First-principles data

| compound | symmetry | system | theory | direction-averaged lattice contribution to the thermal conductivity at room temperature from Boltzmann transport theory at the r2SCAN level [W/mK] | minimum principal component of κph(300 K) from the BTE at the r²SCAN level [W/mK] | r2SCAN Boltzmann-transport lattice thermal conductivity anisotropy (highest/lowest direction) at room temperature | average relative linewidth ⟨Γ/ω⟩ at room temperature from the r2SCAN phonon Boltzmann equation [%] | coherence fraction κC/(κP + κC) at room temperature from r2SCAN BTE calculations [%] | isotropically averaged lattice contribution to the thermal conductivity for a crystallite size of 20 nm at room temperature (DFT, r2SCAN) [W/mK] |
|---|---|---|---|---|---|---|---|---|---|
| triclinic SnHf3O8 | #1 | temperature: 300, grain: 20 | Boltzmann equation in r²SCAN | 6.88 | 5.85 | 1.31 | 1.72 | 4.71 | 2.92 |